Computed values

acetylacetone (enol) adsorbed on bare α-Al2O3(1-102) (coverage 0.82 per nm², intact) was studied in r2SCAN+rVV10 (remark: at best metastable, as a reacted form is lower in r2SCAN+rVV10), where its shortest bond from adsorbate O to surface Al equals 1.90 Å, its shortest O-H···O hydrogen bond length, from the adsorbate's H to the acceptor equals 2.23 Å, its largest change in C-O bond length on adsorption equals 0.045 Å, its largest change in O-H bond length on adsorption equals -0.032 Å and its largest C-C bond length change upon adsorption equals -0.014 Å.

Hhfac adsorbed on Al/Cu-terminated η2-CuAl(001) (axes b < c < a) (Hhfac: hexafluoroacetylacetone (enol)) was studied in rev-vdW-DF2, where its shortest O–Al bond length between adsorbate and surface equals 1.85 Å, its shortest C–Al bond length between adsorbate and surface equals 2.14 Å, its largest O-C bond length inside the adsorbate equals 1.49 Å, its largest C-C bond length inside the adsorbate equals 1.52 Å and its largest C-F bond length inside the adsorbate equals 1.37 Å.